Computed values

## La2Pt2Cu (Immm)
r²SCAN results
average La Bader charge: 1.43 e
average Pt Bader charge: -1.32 e
average Cu Bader charge: -0.22 e

## IrSiS (P21)
r²SCAN results
band-gap shift per unit pressure: 6.6 meV/GPa
calculated dE_g/d ln V: -1.16 eV
calculated direct-gap volume deformation potential aV: -1.71 eV
bulk modulus: 177 GPa